DFT results

Q: What does HSE06-D3(BJ)//r2SCAN+rVV10 with a CCSD(T) cluster correction give for the reaction GeH3SiH3(g) + H* → SiH3* + GeH4(g) (exchange with a surface group; the two bonds swap partners) at a surface Ge atom next to Ge on H-passivated Si(001)-2×1 (2.36 nm² cell) (remark: not checked against measurements)?
A: The adsorption energy E_ads of the reactant (negative = exothermic) is -0.48 eV, the energy of the separated products relative to the separated reactants is -0.38 eV, the ΔE (separated reactants → adsorbed products, before desorption) is -0.60 eV and the energy required to desorb the gaseous product is 0.22 eV.

Q: What does r2SCAN+rVV10 give for the ligand transfer F* + BCl3 → Cl* + BFCl2, which hands Cl to a top Si atom (originally bonded to 3 O and 1 F) on α-cristobalite SiO₂(101) with 4.9 F atoms per nm² (1.63 nm² cell) (remark: not checked against measurements)?
A: The E_ads before reaction (negative = bound) is -0.34 eV, the net reaction energy including product desorption, relative to the separated reactants is -0.07 eV, the reaction energy before product desorption, relative to the separated reactants is -0.41 eV and the energy change on desorption of the gaseous product is 0.34 eV.